DFT (r2SCAN) gives tetragonal Sc3Ru2Ir (110) (P4/mmm) (6.7 Å slab) a surface energy per unit area of 2.14 J m⁻².

MACE-MPA-0 (machine-learned potential) predicts that neutral B(i) in rhombohedral Mg4Au3Bi (R-3m) (32-atom supercell, referenced to the pure elements) has a defect formation enthalpy ΔHf of 2.17 eV.

DFT (PBEsol) gives Ni substituting for Co (site 2 of 2) in Co6HfZr2Si6 (I4/mmm) (8.33% Ni) an electronic density of states near the Fermi level (within about 0.4 eV) of 0.571 states/eV per atom, a spin polarization near the Fermi level of 0.29 %, a total spin moment per cell of 0.298 μ_B and a largest local magnetic moment (spin contribution) of 0.105 μ_B.

hybrid DFT (HSE06) gives Ir(Pt) in trigonal Mg6Rh2Pt (P-3m1) (site fraction 1/4) an electronic density of states near the Fermi level (within about 0.4 eV) of 0.221 states/eV per atom.

r²SCAN+rVV10 gives neutral V(As) (site 1 of 2) in orthorhombic CdAs2 (Pna21) (supercell size: 24 atoms, chemical potential limit: Cd-rich) a defect formation enthalpy ΔHf of 1.75 eV.

PET-MAD-S 1.6+D3(BJ) (machine-learned potential) gives a neutral S interstitial in Cd2Zn4S3Se3 (P3m1) (48-atom cell, from the pure elements) a defect formation enthalpy ΔHf of 1.46 eV.

DFT (PBEsol) gives neutral V(In) in orthorhombic Sc4InS2 (Cmcm) (28-atom supercell, referenced to the pure elements) (remark: doubtful: it relaxed to a cell whose proportions differ from the given one's by over 8%) a defect formation enthalpy ΔHf of 2.26 eV.

hybrid DFT (HSE06) gives hexagonal Mg3BN3 (0001) (P63/m) (4.5 Å slab) a theoretical min. direct gap of 3.210 eV.

hybrid DFT (HSE06) predicts that cubic Fr2AgSbCl6 (Fm-3m) has a theoretical widest gap in the density of states around EF of 2.253 eV and a theoretical highest occupied to lowest unoccupied eigenvalue gap of 2.253 eV.

hybrid DFT (HSE06) gives triclinic CsHS2O7 (P-1) a ΔHf of -1.47 eV/atom.

AM05 gives neutral Ti(Zr) in cubic ordered Zr0.5Ti0.5Zn2 (F-43m) (supercell of 24 atoms) an electronic density of states near the Fermi level (within about 0.4 eV) of 0.817 states/eV per atom, a spin polarization near the Fermi level of -13.08 %, a total spin moment per cell of 7.378 μ_B and a largest local magnetic moment (spin contribution) of 1.115 μ_B.

WC predicts that tetragonal W2Al5 (100) (P4/mbm) (4.6 Å slab) has an electronic density of states near the Fermi level (within about 0.2 eV) of 0.704 states/eV per atom.

DFT (r2SCAN) gives neutral V(N) (next to 1 Cr and 5 Ti) in tetragonal Ti2CrCN2 (I4mm) (supercell of 30 atoms) (remark: not the ground state) an electronic density of states near the Fermi level (within about 0.4 eV) of 0.256 states/eV per atom, a spin polarization near the Fermi level of -12.51 %, a total spin moment per cell of 12.15 μ_B and a largest local magnetic moment (spin contribution) of 2.372 μ_B.

DFT (PBEsol) predicts that tetragonal Ta2VFe (P4/mmm) has an aggregate compressional wave velocity VP of 5.059 km/s, an aggregate shear-wave velocity VS of 2.561 km/s and a Debye temperature from elastic wave velocities of 350.6 K.

PET-OMat-S (machine-learned potential) predicts that orthorhombic PtZnCo7 (Imm2) has a bulk elastic modulus of 171 GPa.

hybrid DFT (HSE06) predicts that neutral V(Sb) (site 2 of 3) in tetragonal La2Pd3AuSb4 (P-4m2) (supercell of 30 atoms) has an electronic density of states near the Fermi level (within about 0.4 eV) of 0.308 states/eV per atom.

DFT (PBEsol) gives neutral Li(i) in cubic Sc2CrH6 (Fm-3m) (36-atom supercell, referenced to the pure elements) a defect formation enthalpy ΔHf of 0.64 eV.

MACE-MPA-0 (machine-learned potential) predicts that hexagonal Mg2Ge (10-10) (P-62m) (6.2 Å slab) has a surface energy per unit area of 0.73 J m⁻².

hybrid DFT (HSE06) gives Se(S) (next to 1 Mo and 2 W) in a sheet of ordered W0.5Mo0.5STe (site fraction 1/12) (remark: doubtful) an ionization potential (IP) of 4.80 eV.

PBEsol+D3 gives rhombohedral MgCu2Se2 (11-20) (R-3m) (11.7 Å slab) an ionization potential (IP) of 4.77 eV.

DFT (r2SCAN) predicts that tetragonal La4PS3 (I4/mmm) has an electronic density of states near the Fermi level (within about 0.4 eV) of 0.473 states/eV per atom, a Hill-averaged shear modulus GH of 45.91 GPa, an E_VRH of 116.1 GPa, an elastic stiffness coefficient c11 of 195.8 GPa, an elastic stiffness coefficient c12 of 25.63 GPa and an elastic stiffness coefficient c13 of 25.90 GPa.

DFT (r2SCAN) gives trigonal Hf2CN4 (P-3m1) a theoretical band gap Eg of 2.81 eV.

r²SCAN+D3(BJ) gives neutral V(Al) in tetragonal ordered In0.25Ga0.5Al0.25P (I-4) (supercell of 40 atoms) a total spin moment per cell of 2.992 μ_B and a largest local magnetic moment (spin contribution) of 0.341 μ_B.

DFT (PBEsol) gives a thin film exposing the (11-20) face of CoCu2Al (t ≈ 8 Å, outermost Al atoms replaced with Sn) a total magnetic moment per atom of 0.32 μ_B/atom.

DFT (PBEsol) gives triclinic ordered MgAl1.5Ga0.5S2Se2 (P1) a ΔHf of -1.01 eV/atom.

DFT (r2SCAN) predicts that hexagonal MgLaPd (10-10) (P-62m) (6.6 Å slab) has an electronic density of states near the Fermi level (within about 0.2 eV) of 0.845 states/eV per atom.

SevenNet-0 (machine-learned potential) gives cubic FeCo3Sn4 (Im-3m) a bulk elastic modulus of 143 GPa.

DFT (r2SCAN) gives the (101) surface of Sc5Ru4Pt (P4/mmm) (12.5 Å film) a theoretical band gap Eg of 0.00 eV.

vdW-DF-C09 predicts that a thin film exposing the (001) face of FeRh2Al8 (approximately 11 Å thick, indexed in the unit cell of the ordered structure) (remark: not the ground state; doubtful) has a spin polarization near the Fermi level of 6.22 %.

DFT (PBEsol) predicts that monoclinic SnNi2SeS2 (C2/m) has a mean Se–neighbor distance (3 nearest neighbors) of 2.383 Å and a mean S–neighbor distance (3 nearest neighbors) of 2.237 Å.

r²SCAN+SOC gives Mg(Al) (site 1 of 2) in D022 NbAl3 (site fraction 1/27) an electronic density of states near the Fermi level (within about 0.4 eV) of 0.207 states/eV per atom.

hybrid DFT (HSE06) gives the (100) surface of MgYSn2 (I4/mmm) (9.0 Å film) (remark: doubtful: it includes the strain energy of another functional's geometry) a surface energy per unit area of 0.70 J m⁻².